* 3C-silicon carbide, Ge substitutional on C (GeC), electrically neutral: r²SCAN + T-matrix and Boltzmann transport (remark: this method missed its lab check; may not be converged in the phonon mesh; rough, as it's largely extrapolated to long waves) κ_lat(300 K) at a defect concentration of 1×10²¹ cm⁻³ 89.4 W/m-K